Calculated properties

Formula  System  Functional  Remark  Energy above the polar Pca2_1 film [meV per formula unit]
O-deficient, Y-doped monoclinic HfO2 (P21/c), 6.25% of cation sites holding Y and 1.56% of O sites empty for charge neutrality  0% biaxial strain relative to the polar phase's (001) plane, lowest-energy orientation for this phase, one Hf30Y2O63 SQS cell  PBEsol  not checked against measurements  -42.8